Calculated properties

| Formula | Space group | Method | CIELAB lightness | a* | CIELAB b* | Chroma C* |
|---|---|---|---|---|---|---|
| La4Ag3Sb8 | I-42m | r2SCAN+rVV10 | 71 | -2 | -5 | 5 |
| C₂SSnTi₄ | P-6m2 | r²SCAN | 75 | 0.00 | 6 | 6 |
| CaZn6Ga2 | P4/mmm | r²SCAN | 85 | 1 | -3 | 3 |
| AlC₂SnV₄ | P-6m2 | r²SCAN | 77 | 0.00 | 4 | 4 |
| Al₃Ge₂PtSc₃ | P-62m | r²SCAN | 77 | -3 | 2 | 4 |
| Mg₅Sc | P4/mmm | r²SCAN | 91 | 0.00 | -2 | 2 |
| CuGeRh | P4/nmm | r²SCAN | 82 | -3 | 4 | 5 |
| Nb₅Rh₄Zn | P4/mmm | r²SCAN | 83 | -1 | 2 | 2 |